freestanding (001)-oriented monoclinic Hf0.5Zr0.5O2 (P21/c) thin film with a thickness of 6 cation layers, 2×1 lateral cell, Hf and Zr alternating plane by plane, bare surfaces, 2 Gd on Hf sites and 1 O vacancy per 53 Å² cell, dopants at the outermost cation layer, face with the lower vacuum level before doping by one-shot HSE06 on r2SCAN+rVV10 orbitals and geometries (remark: not checked against measurements; the k-mesh can miss a band edge; 4f levels left out) => vacuum level minus VBM at the face whose vacuum level was higher before doping 8.62 eV, E_vac − E_VBM at the face with the lower vacuum level before doping 7.39 eV, electron affinity at the face with the higher vacuum level before doping 3.66 eV, electron affinity at the face with the lower pre-doping vacuum level 2.43 eV, calculated bandgap (counting any surface states) 5.0 eV
a free-standing (-101) film of 8 cation layers cut from monoclinic (P21/c) ZrO2, with 4 H2O taken up on each face per 35 Å² cell by one-shot HSE06 on r2SCAN+rVV10 orbitals and geometries (remark: not checked against measurements; some molecules are loosely bound and turn easily; sensitive to the arrangement of H; the k-mesh can miss a band edge) => ionisation potential averaged over the two faces 7.76 eV, electron affinity E_vac − EC (avg. of both sides) 2.34 eV
unsupported ultrathin film of rutile-phase GeO2 (P42/mnm) consisting of 6 cation planes parallel to (110), unpassivated slab, 2×1 in-plane supercell, 1 Si in place of Ge per 36 Å², dopants in the outermost cation plane by one-shot HSE06 on r2SCAN+rVV10 orbitals and geometries (remark: not checked against measurements; the k-mesh can miss a band edge) => ionization energy (IE) on the side nearer the dopant atoms 9.05 eV, ionization potential on the side away from the dopants 8.93 eV, EA (surface nearest the dopants) 5.83 eV, electron affinity of the far surface 5.70 eV, calculated bandgap (counting any surface states) 3.2 eV
freestanding (010)-oriented monoclinic Hf0.5Zr0.5O2 (P21/c) thin film with a thickness of 6 cation layers, alternating Hf and Zr planes, 2 O per surface per 27 Å² cell replaced by 2 F each by HSE06 on r2SCAN+rVV10 geometries (remark: not checked against measurements; the k-mesh can miss a band edge) => ionisation potential referenced to the higher of the two faces' vacuum levels 9.96 eV, ionization energy of the surface with the lower vacuum level 9.05 eV, electron affinity of the surface with the higher vacuum level 4.44 eV, EEA on the low-vacuum-level side of the slab 3.53 eV
free-standing (101)-oriented anatase TiO2 film (I41/amd, 6 cation layers thick), 2×1 cell, bare, 1 Mg_Ti + 1 V_O per 39 Å² cell, dopants in the second cation layer by r2SCAN+rVV10 (remark: not checked against measurements; the k-mesh can miss a band edge) => ionization energy (IE) on the side nearer the dopant atoms 7.26 eV, ionization potential on the side away from the dopants 7.64 eV, EA (surface nearest the dopants) 4.63 eV, electron affinity of the far surface 5.00 eV, calculated bandgap (counting any surface states) 2.6 eV
unsupported ultrathin film of rutile-phase TiO2 (P42/mnm) consisting of 6 cation planes parallel to (110), 2×1 in-plane supercell, bare slab, 2 Dy replacing Ti plus 1 O vacancy in a 38 Å² cell, dopants in the film's middle layers by one-shot HSE06 on r2SCAN+rVV10 orbitals and geometries (remark: not checked against measurements; the k-mesh can miss a band edge; 4f levels left out) => ionisation potential referenced to the higher of the two faces' vacuum levels 8.50 eV, ionization energy of the surface with the lower vacuum level 7.82 eV
freestanding (-101)-oriented monoclinic HfO2 (P21/c) thin film with a thickness of 8 cation layers, H2O adsorbed on both faces, 3 per 35 Å² on each by r2SCAN+rVV10 (remark: the same calculation in HSE06 missed its lab check; sensitive to the arrangement of H; the k-mesh can miss a band edge) => ionisation energy from the bulk band edge (mean of both faces) 6.30 eV
unsupported ultrathin film of rutile-phase TiO2 (P42/mnm) consisting of 6 cation planes parallel to (110), bare 2×1 supercell of 38 Å² with 1 Al substituting for Ti and 1 interstitial H, dopants in cation layer 2 from the surface by one-shot HSE06 on r2SCAN+rVV10 orbitals and geometries (remark: not checked against measurements; the k-mesh can miss a band edge) => ionization energy (IE) on the side nearer the dopant atoms 8.41 eV, ionization potential on the side away from the dopants 8.32 eV
6-cation-layer (01-11) free-standing slab of La2O3 in the hexagonal P-3m1 phase, p(2×1), 2 peroxide-forming O adatoms on each face per 55 Å² cell, hkl on a = 3.9, b = 3.9, c = 6.1 Å by one-shot HSE06 on r2SCAN+rVV10 orbitals and geometries (remark: not checked against measurements; the k-mesh can miss a band edge) => ionisation potential averaged over the two faces 6.64 eV, electron affinity E_vac − EC (avg. of both sides) 1.36 eV, calculated bandgap (counting any surface states) 5.3 eV
β-Ga2O3 film (C2/m phase, (100) orientation, free-standing, 6 cation layers), indexed on a 12.2 × 3.0 × 5.8 Å cell, 2×1 cell, bare, doped with 2 N for O and 1 O vacancy per 35 Å² cell, dopants in the middle layers by one-shot HSE06 on r2SCAN+rVV10 orbitals and geometries (remark: not checked against measurements; the k-mesh can miss a band edge) => ionisation potential referenced to the higher of the two faces' vacuum levels 7.45 eV, ionization energy of the surface with the lower vacuum level 6.19 eV, electron affinity of the surface with the higher vacuum level 5.29 eV, EEA on the low-vacuum-level side of the slab 4.03 eV, calculated bandgap (counting any surface states) 2.2 eV
isolated slab with 6 metal-atom layers built from bulk ferroelectric Pca21 ZrO2 in the (100) orientation, c-polar, 1×2 surface cell (51 Å²), clean faces, 1 La_Zr + 1 F_O, both at the second cation layer by one-shot HSE06 on r2SCAN+rVV10 orbitals and geometries (remark: not checked against measurements; the k-mesh can miss a band edge) => ionization energy (IE) on the side nearer the dopant atoms 8.90 eV, ionization potential on the side away from the dopants 8.35 eV, EA (surface nearest the dopants) 3.67 eV, electron affinity of the far surface 3.12 eV, calculated bandgap (counting any surface states) 5.2 eV
freestanding (-111)-oriented monoclinic Hf0.5Zr0.5O2 (P21/c) thin film with a thickness of 6 cation layers, Hf and Zr in alternate planes, 2×1 cell, bare, doped with 2 Y for Hf and 1 O vacancy per 88 Å² cell, dopants in the second cation layer by r2SCAN+rVV10 (remark: not checked against measurements; includes a move of the O vacancy to the surface; the k-mesh can miss a band edge) => ionization energy (IE) on the side nearer the dopant atoms 6.50 eV, ionization potential on the side away from the dopants 6.83 eV, EA (surface nearest the dopants) 2.56 eV, electron affinity of the far surface 2.89 eV, calculated bandgap (counting any surface states) 3.9 eV
freestanding (-111)-oriented monoclinic Hf0.5Zr0.5O2 (P21/c) thin film with a thickness of 6 cation layers, Zn-doped on Hf sites, 1 Zn and 1 O vacancy per 44 Å² cell, Hf and Zr alternating by plane, bare, dopants in the second cation layer by one-shot HSE06 on r2SCAN+rVV10 orbitals and geometries (remark: not checked against measurements; the k-mesh can miss a band edge) => ionization energy (IE) on the side nearer the dopant atoms 7.50 eV, ionization potential on the side away from the dopants 7.57 eV, EA (surface nearest the dopants) 2.25 eV, electron affinity of the far surface 2.32 eV, calculated bandgap (counting any surface states) 5.2 eV
unsupported w-GaN(10-10) film (P6_3mc, 6 cation layers), 2×1 lateral cell (33 Å²), no adsorbates, 1 substitutional Al at Ga sites, dopants in the subsurface cation layer by one-shot HSE06 on r2SCAN+rVV10 orbitals and geometries (remark: not checked against measurements; the k-mesh can miss a band edge) => ionization energy (IE) on the side nearer the dopant atoms 6.49 eV, ionization potential on the side away from the dopants 6.51 eV, EA (surface nearest the dopants) 3.58 eV, electron affinity of the far surface 3.60 eV, calculated bandgap (counting any surface states) 2.9 eV
isolated slab with 6 metal-atom layers built from bulk ferroelectric Pca21 Hf0.5Zr0.5O2 in the (111) orientation, polar along c, Hf and Zr alternating plane by plane, 1×2 supercell, 2 OH⁻ added to the positive end and 2 H⁺ added to the negative end of the polarization, 2 La replacing Hf and 1 missing O per 91 Å² cell, dopants placed in the middle layers by one-shot HSE06 on r2SCAN+rVV10 orbitals and geometries (remark: not checked against measurements; sensitive to the arrangement of H; the k-mesh can miss a band edge) => ionization potential of the positively poled surface 7.30 eV, ionization energy of the negative polar surface 6.67 eV, depth of the conduction band minimum below the vacuum level of the positive polar face 2.19 eV, EA (negative polar face) 1.55 eV, calculated bandgap (counting any surface states) 5.1 eV
free-standing θ-Al2O3(010) slab (C2/m) with 10 cation layers, reference cell for hkl: 11.8 × 2.9 × 5.6 Å, adsorbate loading per face: 3 HF per 64 Å² by one-shot HSE06 on r2SCAN+rVV10 orbitals and geometries (remark: this method missed its lab check; sensitive to the arrangement of H; the k-mesh can miss a band edge) => ionisation energy from the bulk band edge (mean of both faces) 9.12 eV